Calculated properties

[r2SCAN+D3(BJ)-ATM] monoclinic WMoSSe3 (space group P2_1/m, no. 11), 2D slab, 2-layer: ionization potential = 5.07 eV
[HSE06] MgCu2SiSe3Te (space group Cm), (010) surface, 12.2 Å film: ionization potential = 6.07 eV
[HSE06] tetragonal Zn4STe3 (space group I-42m, no. 121), (100)-oriented surface, d_slab = 5.9 Å: ionization potential = 6.05 eV
[HSE06] scheelite-type KTcO4, (001)-oriented surface, d_slab = 9.4 Å: ionization potential = 8.76 eV
[r2SCAN+D3(BJ)-ATM] monoclinic InGeS3 (space group C2/m, no. 12), 2D slab, 1-layer-thick film: ionization potential = 5.89 eV
[r2SCAN+rVV10] rhombohedral NiCuF6 (space group R-3, no. 148), (11-20)-oriented surface, d_slab = 7.3 Å (remark: doubtful): ionization potential = 9.08 eV
[PBEsol] tetragonal VN (space group I4_1md, no. 109), (110)-oriented surface, d_slab = 7.5 Å: ionization potential = 3.21 eV
[r2SCAN] tetragonal K2MgSnTe4 (space group I-42m, no. 121), (100)-oriented surface, d_slab = 8.6 Å: ionization potential = 5.82 eV
[r2SCAN+D3(BJ)] InSnSe3 (space group P-31m), sheet, 1 layer: ionization potential = 5.94 eV
[r2SCAN] tetragonal Cs2Rb2OAt2 (space group I4/mmm, no. 139), (100)-oriented surface, d_slab = 11.3 Å: ionization potential = 2.91 eV
[LDA] cubic Rb2ZrBr6 (space group Fm-3m, no. 225), (111)-oriented surface, d_slab = 18.4 Å: ionization potential = 6.51 eV
[MS-PBEl] cubic Rb3Bi, (110)-oriented surface, d_slab = 6.3 Å: ionization potential = 1.94 eV